When Co2MnO6 in P-1 is calculated with r²SCAN+U+rVV10, the shear modulus G is 47.6 GPa, the E is 119 GPa, the Poisson coefficient is 0.25, the crystal density is 4.92 g cm⁻³, the bulk modulus under hydrostatic loading is 47.0 GPa and the AU is 12.

When HoFe₂Si₂ (holmium iron silicide) in I4/mmm, #139 is calculated with r²SCAN, the worst-axis ρ0λ is 25.4 ×10⁻¹⁶ Ω m² and the spin polarization of the current is 85 %.

We ran r²SCAN+U shifted to the HSE06 gap on TiFeBiPbO₆ in Imm2, #44 and found that its refractive index n along [100] at λ = 589 nm is 2.45, its refractive index nb at 589 nm is 2.43 and its RI at 589 nm (along c) is 2.46.

We ran r²SCAN on the Ca-Pd-In compound Ca₂Pd₃In in R3̄m, #166 and found that its nearest-neighbour bond length d(Pd–In) is 2.71 Å and its nearest-neighbour bond length d(Ca–Pd) is 3.14 Å.

When HgMnTe₂ (mercury manganese telluride) in R3m, #160 is calculated with r²SCAN+rVV10, the DOS at the Fermi level is 0.40 per eV per atom.

We ran r²SCAN on Ba8Mn3N8 in C2/m and found that its 5p orbital population per Ba atom (occupied states) is 6.0, its EF-referenced center of mass of the occupied Ba 5p partial DOS is -13.58 eV, its 3d orbital population per Mn atom (occupied states) is 5.3, its EF-referenced center of mass of the occupied Mn 3d partial DOS is -3.11 eV, its 2p orbital population per N atom (occupied states) is 4.4 and its EF-referenced center of mass of the occupied N 2p partial DOS is -3.09 eV.

We ran r²SCAN on the Tc-Al compound TcAl₄ in Cm, #8 and found that its unscreened Drude ħω_p is 2.10 eV, its lowest of the three principal unscreened plasma energies is 1.65 eV, its lowest plasmon energy is 18.84 eV, its solar absorptance of an opaque sample is 50 %, its visible light transmission (VLT) through a 10 nm film is 19 % and its width of the energy range where the principal components of Re ε differ in sign is 0.00 eV.

When RbTmBr₄ (rubidium thulium bromide) in C2/c, #15 is calculated with r²SCAN+rVV10, the principal EFG component Vzz at the Rb site is 3.52 ×10²¹ V/m², the asymmetry parameter of the electric field gradient at Rb is 0.85, the size of the Rb NMR quadrupolar coupling CQ is 11.4 MHz and the max. NQR freq. (Rb) is 6.33 MHz.

We ran r²SCAN on the Li-Ag-Sn compound Li₂AgSn₂ in I4₁/amd, #141 and found that its principal EFG component Vzz at the Li site is 0.03 ×10²¹ V/m², its principal EFG component Vzz at the Ag site is -1.25 ×10²¹ V/m², its asymmetry parameter of the electric field gradient at Ag is 0.00, its principal EFG component Vzz at the Sn site is 8.66 ×10²¹ V/m² and its asymmetry parameter of the electric field gradient at Sn is 0.65.

When MgCu5Ge2 in P4/mmm is calculated with r²SCAN, the plasma frequency is 5.85 eV, the root mean square (RMS) electron velocity on the Fermi surface is 9.36 ×10⁵ m/s, the product of resistivity and mean free path is 14.1 ×10⁻¹⁶ Ω m², the min. plasma freq. is 5.72 eV, the largest principal plasma frequency is 6.10 eV and the resistivity–mean free path product along the best axis is 13.0 ×10⁻¹⁶ Ω m².

We ran r²SCAN on Zr6RuGe2 in P-62m and found that its absorption cross section per unit volume of a small sphere in water from 400 to 700 nm is 15 μm²/μm³ and its absorption cross section per unit volume of a small sphere in water from 700 to 1350 nm is 5.0 μm²/μm³.

We ran r²SCAN+rVV10 on Cs₂Cu₂US₄ (cesium copper uranium sulfide) in C2/m, #12 and found that its 5p orbital population per Cs atom (occupied states) is 5.9, its normalized first moment of the occupied Cs 5p projected density of states about the VBM is -9.70 eV, its 3d orbital population per Cu atom (occupied states) is 9.7, its normalized first moment of the occupied Cu 3d projected density of states about the VBM is -2.54 eV, its 6d orbital population per U atom (occupied states) is 2.5 and its 5f orbital population per U atom (occupied states) is 2.9.

When C₁₆H₂₀Cl₂CuN₈O₆ in P1̄, #2 is calculated with r²SCAN+rVV10, the average volume of copper atoms by Bader partitioning is 9.9 Å^3, the average volume of carbon atoms by Bader partitioning is 7.5 Å^3, the average volume of oxygen atoms by Bader partitioning is 17.6 Å^3, the average volume of nitrogen atoms by Bader partitioning is 11.9 Å^3, the average volume of hydrogen atoms by Bader partitioning is 4.7 Å^3 and the average volume of chlorine atoms by Bader partitioning is 29.7 Å^3.

We ran r²SCAN+U on SrFeF₅ (strontium iron fluoride) in Immm, #71 and found that its 3d orbital population per Fe atom (occupied states) is 5.5, its normalized first moment of the occupied Fe 3d projected density of states about the VBM is -5.15 eV, its 2p orbital population per F atom (occupied states) is 5.7 and its normalized first moment of the occupied F 2p projected density of states about the VBM is -2.16 eV.

When the Sr-Ga-Sn compound Sr₃Ga₄Sn₂ in C2/m, #12 is calculated with r²SCAN, the imaginary part of the interband dielectric function at 0.5 eV is 12, the imaginary part of the interband dielectric function at 0.75 eV is 10, the imaginary part of the interband dielectric function at 1 eV is 14, the imaginary part of the interband dielectric function at 1.25 eV is 13, the imaginary part of the interband dielectric function at 1.5 eV is 12 and the imaginary part of the interband dielectric function at 2 eV is 24.

We ran r²SCAN on the Hf-Zr-Co-Al compound Hf₃Zr₃CoAl₂ in P6̄2m, #189 and found that its incompressibility is 115 GPa.

When K₂Pu₂O₇ (potassium plutonium oxide) in C2/c, #15 is calculated with HSE, the calculated energy band gap is 2.03 eV.

We ran r²SCAN+U on MnLi₄SbO₆ in C2, #5 and found that its E above hull is 8 meV/atom, its crystal density is 4.47 g cm⁻³ and its formation energy per atom including spin-orbit coupling is -2.111 eV/atom.

When the Y-Rh-Sn compound YRh₂Sn in P4/mmm, #123 is calculated with r²SCAN, the plasma frequency is 3.96 eV, the root mean square (RMS) electron velocity on the Fermi surface is 4.56 ×10⁵ m/s, the product of resistivity and mean free path is 16.4 ×10⁻¹⁶ Ω m², the min. plasma freq. is 2.90 eV, the largest principal plasma frequency is 5.50 eV and the resistivity–mean free path product along the best axis is 9.07 ×10⁻¹⁶ Ω m².

When ZnCoMnF₆ (zinc cobalt manganese fluoride) in P3̄1c, #163 is calculated with r²SCAN+U, the nearest-neighbour bond length d(Zn–F) is 2.03 Å, the nearest-neighbour bond length d(Co–F) is 2.04 Å and the nearest-neighbour bond length d(Mn–F) is 2.14 Å.

We ran r²SCAN on Ba2MnS3F2 in Pnma and found that its E_form is -2.42 eV/atom.

When Na3MoO4F in Pnma is calculated with HSE, the calculated energy band gap is 6.21 eV.

When the Ca-Ir-Al compound CaIrAl₄ in Pmma, #51 is calculated with r²SCAN, the unscreened Drude ħω_p is 3.84 eV, the lowest of the three principal unscreened plasma energies is 3.25 eV, the lowest plasmon energy is 15.67 eV, the solar absorptance of an opaque sample is 47 %, the visible light transmission (VLT) through a 10 nm film is 15 % and the width of the energy range where the principal components of Re ε differ in sign is 0.00 eV.

We ran r²SCAN on CaAu₆Si₂ (calcium gold silicide) in P4/mmm, #123 and found that its width of the energy range where the principal components of Re ε differ in sign is 0.00 eV and its mean imaginary part of the interband dielectric function from 800 to 2500 nm is 30.